Within rev-vdW-DF2, beta-TiCl3 (remark: has imaginary modes; open d shells are described poorly without a U) is found to have a relative energy of a competing P3112 phase (this structure = 0) of 0.018 eV atom⁻¹ and a relative energy of a competing C2/m phase (this structure = 0) of 0.016 eV atom⁻¹.